Computed values

## tetragonal double perovskite GaSr2SbO6, O vacancy, Wyck. 4e, frac. coords 0 0 0.25, defect's lowest-energy growth limit
r2SCAN with HSE06 band edges results
remark: further charges may be stable
formation energy (charge +2, Fermi level at VBM): -3.32 eV
formation energy (charge +1, Fermi level at VBM): -0.95 eV
formation energy (charge 0, Fermi level at VBM): 1.48 eV

## Al2NiSc (010) (Cmcm, no. 63), Sc termination above 2 Al
DFT (r2SCAN) results
tensile surface stress τ averaged over in-plane directions: 0.1 N/m